Calculated properties

formula	space group	case	method	remark	result
MoNi2Si3	Pmc21	neutral Ni-on-Si antisite (9-fold site), 24-atom cell, from the pure elements	HSE	doubtful: it includes the strain energy of another functional's geometry	formation energy 2.89 eV
BaSr3Cu2	C2/m	(110) surface, 8.3 Å film	HSE	-	calculated band gap 0.00 eV
VIrO5	C2/c, No. 15	neutral vacant Ir site (Va_Ir), 28-atom simulation cell, with respect to the elemental phases	GGA-PBEsol	doubtful	formation energy 5.78 eV
FrInO2	I-42d	-	r2SCAN+rVV10	-	mean electron effective mass 0.28 m_e
Zr4PtCu	-	(100) thin film, about 10 Å thick, with hafnium in place of the outermost zirconium	HSE	-	calculated band gap 0.00 eV
Cr12CoRu3	Fm-3, No. 202	-	GGA-PBEsol	-	density of states within about 0.4 eV of the Fermi level 1.304 states/eV per atom; energy of mixing from Cr3Ru and Cr3Co in the Pm-3n structure 2.861 meV/atom
MgNbZn2(1 1 0) slab	P4/mmm, No. 123	8.3 Å thick film	r²SCAN	doubtful	density of states within about 0.2 eV of the Fermi level 0.504 states/eV per atom
CsFeGaF6(11-20) slab	P312, No. 149	5.4 Å thick film	HSE	-	surface energy 0.28 J/m2